Calculated properties

- monoclinic ordered FeSn0.5Ge0.5 [P21]: r2SCAN enthalpy of formation 0.25 eV per atom
- PtCu2P2 [P-3m1]: r2SCAN+rVV10 enthalpy of formation -0.07 eV per atom
- BaMoAgP3 [P2]: r2SCAN enthalpy of formation -0.57 eV per atom
- monoclinic W2RuSi3 [P21]: r2SCAN enthalpy of formation -0.32 eV per atom
- tetragonal Sr7LaTi6V2N16 [P4mm]: r2SCAN enthalpy of formation -1.53 eV per atom
- V2C [Pnnm]: r2SCAN enthalpy of formation -0.57 eV per atom [measured: V2C (phase not stated): formation enthalpy -146 kJ/mol (298 K)]
- Ba2RuO6 [Cm]: r2SCAN enthalpy of formation -1.93 eV per atom
- triclinic Ag2CuSO3F4 [P1]: r2SCAN enthalpy of formation -1.37 eV per atom
- triclinic BaNi2TiO6 [P1]: r2SCAN+U enthalpy of formation -2.16 eV per atom
- orthorhombic La5Cr5O14 [Pmc21]: r2SCAN+U enthalpy of formation -3.10 eV per atom
- SrNb2O5 [P4/mmm]: r2SCAN enthalpy of formation -2.98 eV per atom
- tetragonal MnInAl2 [I4/mcm]: r2SCAN enthalpy of formation 0.10 eV per atom
- rhombohedral Ti5Co8Rh2In5 [R-3m]: r2SCAN enthalpy of formation -0.31 eV per atom
- monoclinic NiAuTe [Cm]: r2SCAN+rVV10 enthalpy of formation -0.09 eV per atom
- Cu2Hg2SiSe5 [P-4]: r2SCAN+rVV10 enthalpy of formation -0.31 eV per atom
- hexagonal Ba2NiSeO6 [P63mc]: r2SCAN+U enthalpy of formation -1.98 eV per atom